Compound & Space group & Case & Functional & Remark & Result \\
\hline
Pt5Au4 (110) surface & I4/mmm & 12.0 Å slab & r²SCAN & - & calculated band gap Eg 0.00 eV \\
Ge6SSe3Te2 & P1 & Bi_Te defect (site 2 of 2), 1-in-8 replacement & MS0 & doubtful: it includes the strain energy of another functional's geometry & ΔE_sub 1.14 eV \\
Zn5SeTe4 & I-4m2 & - & Stillinger-Weber (force field) & - & elastic stiffness constant C44 27.59 GPa; Poisson's ratio νH in the Hill approximation 0.324; longitudinal acoustic velocity (polycrystalline average) 4.033 km s⁻¹; transverse wave speed cT in a polycrystalline solid 2.059 km s⁻¹; Debye temperature from elastic constants 228.3 K \\
Rb2OsCl4Br2 & I4/mmm & - & r²SCAN & - & calculated band gap Eg 0.00 eV \\
TiAuAl (110) surface & I4mm & 10.4 Å slab & PBEsol & - & E_vac − EF 4.35 eV \\
Ti4Cu2O & Fd-3m & H substituting for O, 1 in 4 & PBEsol+DMFT & - & max. long-lived d moment (PM state) 0.487 μ_B; largest equal-time local magnetic moment of any d shell 1.692 μ_B \\
CaNbRh2 & - & (110) film, about 9 Å thick (on the ordered crystal's own axes), with Sr for the outermost Ca & r²SCAN & - & E_vac − EF 3.06 eV \\
Sr2OTe & Cmcm & Br_Te defect, 1-in-8 replacement & r2SCAN+D4 & - & ΔE_sub 0.56 eV \\
Hf3ZrC4 & Pm-3m & neutral v_C defect (next to 6 Hf), cell size N_atoms = 64 & r²SCAN & - & mean outward displacement of first-shell atoms from the defect site 0.091 Å; largest displacement of a host atom 0.091 Å \\
ScPtPdIn & F-43m & Tl_In defect, 1-in-8 replacement & WC & - & N(E) within ~0.4 eV of EF 0.495 states/eV per atom \\
Pd6Ag5Sn & P2/m & neutral Sn_Ag defect (next to 2 Ag, 8 Pd and 2 Sn), 24 atoms per supercell, pure elements as reference & SevenNet-l3i5 (machine-learned potential) & - & energy of formation -0.98 eV \\
HfSnSe4 & P21/m & - & HSEsol & - & calculated smallest direct gap 1.632 eV \\
Sr2Pd5Au5 & Pmmm & - & HSE03 & - & N(E) within ~0.4 eV of EF 0.291 states/eV per atom \\
KSnH & P-1 & In_Sn defect, 1-in-12 replacement & r²SCAN & - & ΔE_sub 0.49 eV \\
PbSn4SeTe4 & I4/mmm & - & r²SCAN & - & length of lattice vector a 4.479 Å; lattice parameter c 31.68 Å; theoretical density 6.646 g/cm³; average distance from each atom to its closest neighbor 3.131 Å; shortest nearest-neighbor distance 3.043 Å \\
Ni3Au3Te8 & R-3m & Bi substituting for Au (6-fold site), 1 in 6 & r²SCAN & - & ΔE_sub 0.37 eV \\
Ba3Pd7In2 & - & film, in (100) orientation,, thickness ≈ 14 Å, indices referred to the ordered cell, Mg substituted for the outermost In & HSE06 & - & calculated band gap Eg 0.00 eV \\
Gd4PdGa12 & Im-3m & Sn_Ga defect (9-fold site), 1-in-24 replacement & r²SCAN & doubtful: it includes the strain energy of another functional's geometry & ΔE_sub 0.46 eV \\
Ba2AgSi & R3m & (11-20) surface, 9.1 Å film & r2SCAN+SOC & - & E_vac − EF 2.42 eV \\
TaNbVO6 & Cm & - & AK13 & doubtful & effective mass of electrons 1.75 m0 \\
LaIr2GeSi (100) surface & I4mm & 12.4 Å slab & r2SCAN+SOC & doubtful: it includes the strain energy of another functional's geometry & surface energy 1.60 J m-2 \\
Sc4Ir2Si (11-20) surface & R-3m & 11.3 Å slab & vdW-DF-cx & doubtful: it includes the strain energy of another functional's geometry & surface energy 1.74 J m-2 \\
PdSn2 & Fm-3m & - & PET-MAD-S 1.6 (machine-learned potential) & - & B0 80 GPa \\
HfZrS2Se2 & P21/m & - & HISS & - & calculated smallest direct gap 1.742 eV \\
YbMgSi & Pnma & Cd_Mg defect, 1-in-8 replacement & r²SCAN & - & average distance from the impurity site to the 4 nearest atoms 2.791 Å; relative change in mean atomic volume -0.183 % \\
TaNbAl2 & P4/mmm & - & r²SCAN & - & length of lattice vector a 3.987 Å; lattice parameter c 4.180 Å \\
Cu2HgSiSeTe3 & Cm & Cd_Hg defect, 1-in-4 replacement & HISS+SOC & - & calculated width of the largest electronic gap close to EF 1.023 eV; calculated electronic gap between occupied and empty levels 1.023 eV \\
VB & Pnma & neutral N_i defect, cell size N_atoms = 32 & r²SCAN & - & N(E) within ~0.4 eV of EF 0.331 states/eV per atom \\
ZrTaSe2Te2 & P-3m1 & - & optB88-vdW & doubtful: it includes the strain energy of another functional's geometry & heat of formation -0.87 eV/atom \\
HfTiPtS6 & P3m1 & - & vdW-DF-cx & - & calculated width of the largest electronic gap close to EF 0.259 eV; calculated electronic gap between occupied and empty levels 0.259 eV \\
Fe3Co4Al & P4/mmm & Sn substituting for Al, 1 in 4 & r²SCAN & - & N(E) within ~0.4 eV of EF 0.237 states/eV per atom; spin polarization around the Fermi energy 23.20 %; total spin magnetic moment of the cell 60.72 μ_B; maximum local spin moment 3.110 μ_B \\
Rb2SSe2 & Cmc21 & - & PET-OMat-S (machine-learned potential) & - & heat of formation -0.78 eV/atom \\